hybrid DFT (HSE06) run on CuHg2NiO4 [P2/c] finished: theoretical lowest direct bandgap = 1.82 eV